Ho3Al5O12 garnet: calculated and measured properties

Density
- calculated, DFT-HSE06: 6.38 g/cm³
- expt.: 6.3 g/cm³ (garnet)
- expt.: 6.297 g/cm³ (garnet)